First-principles data

Task: estimate the r²SCAN+rVV10 result for titanium-doped Hf$_{0.25}$Zr$_{0.75}$O$_{2}$, monoclinic P21/c polymorph, 6.25% cation-site doping (relaxed lattice parameters and positions (zero stress), one Zr$_{23}$Hf$_{7}$Ti$_{2}$O$_{64}$ SQS, no configurational averaging).
Answer: mean Born effective charge of Ti 5.17 e, mean Born effective charge of Zr 5.31 e, mean Born effective charge of Hf 5.23 e and mean Born effective charge of O -2.64 e